In at the Σ5 (001) twist grain boundary in fcc Cu, most stable site, one solute atom per 0.64 nm²; DFT (r2SCAN); smallest In-Cu spacing around the In solute: 2.68 Å; QTAIM charge of the In solute: 0.44 e; Voronoi volume of the In solute: 14.2 Å3
CH₃C(C)CH* dissociation into CH₃CCH* and C* on the Al/Co-terminated CoAl(110) surface; harmonic transition-state theory on RPBE//rev-vdW-DF2; log10 of the forward rate constant in s⁻¹ at 200 °C: 4.5; log10 of the forward rate constant in s⁻¹ at 300 °C: 5.9; log10 of the forward rate constant in s⁻¹ at 400 °C: 7.0; log10 of the reverse rate constant in s⁻¹ at 300 °C, per site at unit coverages: 1.7
SiI → Si + I (gas phase); ωB97M-V//ωB97X-D3(BJ) (remark: not checked against measurements); energy required to break the bond at T = 0 K: 2.99 eV
amorphous ternary oxide containing indium and zinc in a mole ratio of 1 to 2, O atom (bonded to 2 In and 2 Zn; 2.65 Å from the defect) at interstitial H (charge -1; as H on metal; nearest metals Zn at 1.5 Å, In at 2.2 Å, Zn at 2.5 Å, In at 2.6 Å and Zn at 2.8 Å); DFT (r2SCAN) (remark: not checked against measurements; a learned potential made the glass; usually not the lowest form at this charge; includes a lasting rearrangement of the glass; without the cell's charged background, about 0.2 eV higher per unit of positive charge; with the core hole its sign may differ); initial-state O 1s core-level binding energy shift relative to the O average in the defect-free film: 0.03 eV; initial-state O 1s core-level shift (CLS) from the same atom's binding energy in the pristine structure: -0.09 eV
otherwise clean In₀.₂₅Ga₀.₇₅N(101̄0) surface, reaction Mg(C5H5)2(g) + NH2* → NH(MgC5H5)* + C5H6(g) (exchange with a surface group; the two bonds swap partners) at a surface Ga atom, H* on an N next to the site, 1.39 nm² cell; rev-vdW-DF2//r2SCAN+rVV10 (remark: not checked against measurements; a higher saddle may lie on the way; a lower path may exist; crowded by its periodic images; one random arrangement of the alloy; the saddle covers only a later part of the step); activation barrier relative to the start of the reaction pathway: 1.61 eV; ETS relative to separated reactants: -0.85 eV; reverse activation barrier measured from the adsorbed final state: 0.49 eV
gas-phase reaction W(CF3)F5 → WF5 + CF3; PBE0-D3(BJ); interatomic distance from tungsten to the carbon atom of the leaving ligand in the reactant: 2.218 Å; total Mayer-Wiberg bond order to the leaving ligand: 0.70; relaxed bond stiffness (inverse compliance) of the bond being cleaved: 215 N/m; Σq_Bader over the atoms of the leaving ligand, reactant state: -0.32 e; non-ZPE-corrected dissociation energy to fragments in their unrelaxed geometries: 226 kJ mol⁻¹
bcc W(110)/bcc Ta(110) (7 ML)/bcc W(110) trilayer, from bottom to top, strain no more than 2.7%, close-packed rows aligned; LAK + Landauer transport (remark: the same calculation in r2SCAN missed its lab check on sharp joins of pure metals; an idealized interface); specific resistance (resistance × area): 1.48 fΩ m²; R̄: 50.1 %; Landauer conductance per unit area: 0.3388 ×10¹⁵ S/m²
TlTe [I4/mcm], r2SCAN structure; DFT (PBEsol) (remark: without dispersion, so weakly bound layers or chains may lie too far apart); vF (Fermi-surface average): 4.99 ×10⁵ m/s
amorphous ternary oxide containing gallium and zinc in a mole ratio of 1 to 2, O atom (bonded to 1 Ga and 2 Zn; 3.13 Å from the defect) at interstitial H (charge -1; as a hydroxyl; nearest metals Zn at 2.4 Å, Ga at 2.5 Å, Zn at 2.5 Å, Zn at 2.5 Å and Ga at 3.0 Å); DFT (r2SCAN) (remark: not checked against measurements; a learned potential made the glass; metals trap two of the electrons, and in HSE06 such forms are almost never as stable as charge +1; without the cell's charged background, about 0.2 eV higher per unit of positive charge; with the core hole its sign may differ); initial-state O 1s core-level binding energy shift relative to the O average in the defect-free film: -0.43 eV; initial-state O 1s core-level shift (CLS) from the same atom's binding energy in the pristine structure: -0.09 eV
gaseous RhBr3⁺, quartet, cation of: rhodium tribromide; r2SCAN-D4//ωB97X-D3(BJ) (remark: a ground state's spin is unsure; the ion may have a lower form); ΔE_elec (doublet − quartet): 0.30 eV
reaction Al(acac)* → Al* + acac* on Al/Ir-terminated IrAl(110), acac: acetylacetonate; rev-vdW-DF2 (remark: this method puts whole depositions too far uphill); surface reaction energy ΔE, each adsorbate in its own cell: 1.41 eV
pristine W(110), reaction Ti(NMe2)4 → C8H23N4Ti* + H* (by C-H scission; Ti(NMe2)4 = tetrakis(dimethylamido)titanium), at a gas pressure of 10 Pa, in a 1.13 nm² simulation cell; transition-state theory on rev-vdW-DF2//r2SCAN+rVV10 (remark: this method missed its lab check on sticking probabilities); Arrhenius activation energy for reaction from the adsorbed state (250 °C): 0.24 eV; decadic logarithm of the rate coefficient in s⁻¹ for reaction out of the adsorbed state at 250 °C: 10.8; log10 of the back-reaction rate constant in s⁻¹ at 250 °C: 1.4; log10 of the reaction probability at 250 °C: 0.0
amorphous ternary oxide containing indium and zinc in a mole ratio of 1 to 3, O atom (bonded to 1 In and 4 Zn; to 1 In and 3 Zn without the defect; 3.36 Å from the defect) at an O vacancy (charge +2; the missing O was bonded to 2 In and 2 Zn; nearest metals In at 1.6 Å, Zn at 2.8 Å, In at 2.8 Å, Zn at 3.2 Å and Zn at 3.2 Å); DFT (r2SCAN) (remark: such values missed their lab check; a learned potential made the glass; includes a lasting rearrangement of the glass); C_Q (e²qQ/h) of ¹⁷O: 2.19 MHz; ηQ: 0.76
zirconium(III) nitride [Fm3̄m, No. 225], random vacancies on the Zr sublattice, concentration 12% on the zirconium sublattice, 5.8 per 100 sites overall; DFT (PBEsol); typical dNN(Zr–Zr): 3.13 Å; typical distance d(Zr–N) to the closest N atom: 2.19 Å; typical dNN(N–N): 3.08 Å
defect complex of an oxygen vacancy and an added fluorine atom near the a-Al₂O₃/a-In₃GaZn₂O₈ heterointerface, 2.6 Å deep in a-In₃GaZn₂O₈, measured from interface 1; HISS (remark: one site in one model; the defect moves or rebonds away from this site; a lower structure may be missing; not checked against measurements); binding energy with respect to atomic F (positive = exothermic binding) at EF = EV of amorphous In₃GaZn₂O₈: 2.56 eV; Eb(F) at EF = midgap of a-In₃GaZn₂O₈ (vs. free F atom, Eb > 0 means bound): 4.15 eV
gas-phase reaction Si(NMe2)3(OAc) → Si(NMe2)3 + OAc; a collision-limit estimate on ωB97M(2)//PBE0-D3(BJ) (remark: not checked against measurements); upper-bound log10 k(p→∞) at 200 °C, with k in s⁻¹: -37.2; upper-bound log10 k(p→∞) at 300 °C, with k in s⁻¹: -27.1; upper-bound log10 k(p→∞) at 400 °C, with k in s⁻¹: -20.0
hydrogenated amorphous silicon nitride (SiN:H) with 20% H (modelled as Si44N62H26), one triplet O2 molecule, at one cell's lowest site, centred 3.02 Å from the nearest atom of the undisturbed glass, closest contact O to H 2.55 Å, at rest; r2SCAN+rVV10 (remark: the glass is a bond-switching model; the search can miss sites where the gas takes an electron or reacts); atoms-in-molecules (AIM) net molecular charge: -0.03 e; spin population on the molecule normalised to that of the free molecule: 0.99; bond distance within the molecule: 1.224 Å; largest shift in position of a host atom: 0.02 Å; strain energy E_strain of the host glass: 0.00 eV
bare Ag(111), 0.86 nm² cell; RPBE//r2SCAN+rVV10; vacuum level relative to the Fermi level: 4.26 eV
polar orthorhombic (Pca21) HfO2, (001) film at -2% biaxial strain, uniform polarization reversal with the polar and spacer layers swapping roles; HSE06 on r2SCAN+rVV10 geometries; calculated electronic band gap (at the transition state): 6.3 eV
hydroxylated bixbyite In₂O₃(111) (3.4 bridging OH nm⁻²), reaction O-H* + InCp → O-In* + CpH (first ligand exchange), 1.78 nm² surface cell; transition-state theory on r2SCAN+rVV10 (remark: this method missed its lab check on barriers; a higher saddle may lie on the way; a lower path may exist); log10 of the reaction rate per free site in s⁻¹ from the gas at 1 Torr and 400 °C: 1.9; log10 of the rate constant in s⁻¹ from the adsorbed state at 100 °C: -4.7; log10 of the rate constant in s⁻¹ from the adsorbed state at 200 °C: -0.9; log10 of the rate constant in s⁻¹ from the adsorbed state at 300 °C: 1.5; log10 of the rate constant in s⁻¹ from the adsorbed state at 400 °C: 3.3
α-cristobalite SiO₂(101) with a single-silanol density of 4.9 nm⁻², gain peak (mostly the antisymmetric C-H stretch of CH3 bonded to N) in the infrared difference spectrum (after less before, reacting groups only, field normal to the surface, 20 cm-1 line width) of the step O-H* + Hf(NEtMe)4 → O-Hf(NEtMe)3* + HNEtMe, cell area 1.6 nm²; r2SCAN+rVV10 (remark: such values missed their lab check in r2SCAN+rVV10; the product may have lower forms); ν̃_harm: 2965 cm⁻¹
layer-doped antipolar Pbca HfO₂ (6.25% Ce on a cation basis, filling in turn neighboring cation planes whose normal is the polar phase's b axis), Hf₃₀Ce₂O₆₄ cell at its equilibrium lattice parameters; HSE06 on r2SCAN+rVV10 geometries (remark: not checked against measurements); calculated electronic band gap (counting any defect levels): 4.1 eV
(benzene)(1,3-cyclohexadiene)ruthenium adsorbed on Si(100)-(2×1), with one H on each dimer atom, undissociated, 0.85 molecules/nm²; rev-vdW-DF2//r2SCAN+rVV10 (remark: not checked against measurements); energy of adsorption, negative when adsorption is favorable: -0.55 eV
tetragonal P42/nmc Hf₀.₅Zr₀.₅O₂ with Ba substituting 6.25% of the cation sites and charge-compensating vacancies on 3.12% of the O sites, lattice-matched to the polar phase's (111) plane under -2% biaxial strain, own minimum-energy orientation, cation disorder from a single Hf₁₅Zr₁₅Ba₂O₆₂ SQS; DFT (r2SCAN) (remark: not checked against measurements; the tetragonal cell is distorted, and is tetragonal only on average); min(apc, bpc, cpc): 5.121 Å; intermediate pseudocubic lattice constant: 5.132 Å; maximum pseudocubic lattice parameter: 5.225 Å